SrAuIn2Ge (I4mm) by MS-B86bl → mean density of states in a window of roughly ±0.2 eV centred on EF 0.271 states/eV per atom